NbNiCu in Immm, #71 by r2SCAN → mean Bader basin volume (Nb) 13.6 Å³, mean Bader basin volume (Ni) 13.1 Å³, mean Bader basin volume (Cu) 12.7 Å³
Sr2MoO4 in Pbca, #61 by r2SCAN+U → mean Bader basin volume (Sr) 16.9 Å³, mean Bader basin volume (Mo) 10.1 Å³, mean Bader basin volume (O) 14.4 Å³
Sc4PbC2Bi in P-6m2, #187 by r2SCAN → mean Bader basin volume (Sc) 11.1 Å³, mean Bader basin volume (Pb) 34.5 Å³, mean Bader basin volume (C) 18.9 Å³, mean Bader basin volume (Bi) 33.8 Å³
Bi2MnF8 in C2/m, #12 by r2SCAN+U → mean Bader basin volume (Bi) 15.3 Å³, mean Bader basin volume (Mn) 10.2 Å³, mean Bader basin volume (F) 11.8 Å³
Zr3CoIr2Al3 in P-62m, #189 by r2SCAN → mean Bader basin volume (Zr) 13.5 Å³, mean Bader basin volume (Co) 25.5 Å³, mean Bader basin volume (Ir) 28.7 Å³, mean Bader basin volume (Al) 9.2 Å³
GeS (germanium(II) sulfide) in P4/m, #83 by r2SCAN+rVV10 → mean Bader basin volume (Ge) 21.2 Å³, mean Bader basin volume (S) 27.3 Å³
Pd6ZnBi in P4/mmm, #123 by r2SCAN → mean Bader basin volume (Pd) 16.2 Å³, mean Bader basin volume (Zn) 11.5 Å³, mean Bader basin volume (Bi) 18.2 Å³
Sc3RuC4 in Immm by r2SCAN → mean Bader basin volume (Sc) 9.4 Å³, mean Bader basin volume (Ru) 16.3 Å³, mean Bader basin volume (C) 11.9 Å³
Cu2ZrTe3 in C2/m, #12 by r2SCAN+rVV10 → mean Bader basin volume (Cu) 15.1 Å³, mean Bader basin volume (Zr) 14.8 Å³, mean Bader basin volume (Te) 34.6 Å³
Nb7S8 in P3m1 by r2SCAN → mean Bader basin volume (Nb) 13.6 Å³, mean Bader basin volume (S) 19.8 Å³
CsN2F in C2/m by r2SCAN+rVV10 → mean Bader basin volume (Cs) 36.2 Å³, mean Bader basin volume (N) 18.7 Å³, mean Bader basin volume (F) 19.0 Å³
YIn2AlS6 in C2/c, #15 by r2SCAN+rVV10 → mean Bader basin volume (Y) 15.1 Å³, mean Bader basin volume (In) 17.3 Å³, mean Bader basin volume (Al) 5.6 Å³, mean Bader basin volume (S) 31.4 Å³
EuBiVO5 in P-1, #2 by r2SCAN → mean Bader basin volume (Eu) 17.1 Å³, mean Bader basin volume (Bi) 20.8 Å³, mean Bader basin volume (V) 7.8 Å³, mean Bader basin volume (O) 15.5 Å³
B2S3 (diboron trisulfide) in Cc, #9 by r2SCAN → mean Bader basin volume (B) 3.8 Å³, mean Bader basin volume (S) 21.2 Å³
Rb2RaBr4 in I-42d, #122 by r2SCAN+rVV10 → mean Bader basin volume (Rb) 27.7 Å³, mean Bader basin volume (Ra) 32.0 Å³, mean Bader basin volume (Br) 41.5 Å³
Ni8Zn2Sn in C2/m, #12 by r2SCAN → mean Bader basin volume (Ni) 11.4 Å³, mean Bader basin volume (Zn) 10.9 Å³, mean Bader basin volume (Sn) 14.7 Å³
C6H4CuN6O4 in C2/m, #12 by r2SCAN+rVV10 → mean Bader basin volume (Cu) 9.8 Å³, mean Bader basin volume (C) 9.4 Å³, mean Bader basin volume (O) 16.3 Å³, mean Bader basin volume (N) 10.2 Å³, mean Bader basin volume (H) 5.8 Å³
BiTeO4 in Cc by r2SCAN → mean Bader basin volume (Bi) 17.8 Å³, mean Bader basin volume (Te) 12.7 Å³, mean Bader basin volume (O) 13.4 Å³
alpha-Na3UO4 by r2SCAN+U → mean Bader basin volume (Na) 8.4 Å³, mean Bader basin volume (U) 15.8 Å³, mean Bader basin volume (O) 17.0 Å³
ReF7 in P-1 by r2SCAN+rVV10 → mean Bader basin volume (Re) 7.8 Å³, mean Bader basin volume (F) 13.3 Å³
Ta6W in R-3, #148 by r2SCAN → mean Bader basin volume (Ta) 17.3 Å³, mean Bader basin volume (W) 19.7 Å³
LaAuTe2 in P-42_1m, #113 by r2SCAN+rVV10 → mean Bader basin volume (La) 22.3 Å³, mean Bader basin volume (Au) 29.3 Å³, mean Bader basin volume (Te) 37.4 Å³
MgNiRuSn in F-43m, #216 by r2SCAN → mean Bader basin volume (Mg) 5.1 Å³, mean Bader basin volume (Ni) 15.3 Å³, mean Bader basin volume (Ru) 21.3 Å³, mean Bader basin volume (Sn) 17.9 Å³
La2Ru3Ge in R-3m by r2SCAN → mean Bader basin volume (La) 19.6 Å³, mean Bader basin volume (Ru) 19.2 Å³, mean Bader basin volume (Ge) 16.4 Å³
La3ScO6 in Cmc2_1, #36 by r2SCAN → mean Bader basin volume (La) 18.9 Å³, mean Bader basin volume (Sc) 10.4 Å³, mean Bader basin volume (O) 16.0 Å³
AuAlSn in P4/nmm, #129 by r2SCAN → mean Bader basin volume (Au) 31.7 Å³, mean Bader basin volume (Al) 8.4 Å³, mean Bader basin volume (Sn) 24.2 Å³
Rb3V2Cl9 in P6_3/mmc, #194 by r2SCAN+U+rVV10 → mean Bader basin volume (Rb) 27.2 Å³, mean Bader basin volume (V) 9.3 Å³, mean Bader basin volume (Cl) 29.7 Å³
Ca3PdPt6B2 in R-3m, #166 by r2SCAN → mean Bader basin volume (Ca) 13.1 Å³, mean Bader basin volume (Pd) 20.6 Å³, mean Bader basin volume (Pt) 20.9 Å³, mean Bader basin volume (B) 6.3 Å³
C10H10F6O in P-1 by r2SCAN+rVV10 → mean Bader basin volume (C) 7.1 Å³, mean Bader basin volume (H) 6.1 Å³, mean Bader basin volume (O) 17.6 Å³, mean Bader basin volume (F) 14.4 Å³
SrMg2Zn9 in R-3m, #166 by r2SCAN → mean Bader basin volume (Sr) 17.8 Å³, mean Bader basin volume (Mg) 7.1 Å³, mean Bader basin volume (Zn) 19.2 Å³
Y2AuAl in Amm2, #38 by r2SCAN → mean Bader basin volume (Y) 17.5 Å³, mean Bader basin volume (Au) 35.3 Å³, mean Bader basin volume (Al) 27.1 Å³
Rb2Tm2NpS6 in C2/m by r2SCAN+rVV10 → mean Bader basin volume (Rb) 28.3 Å³, mean Bader basin volume (Tm) 14.4 Å³, mean Bader basin volume (Np) 19.0 Å³, mean Bader basin volume (S) 32.8 Å³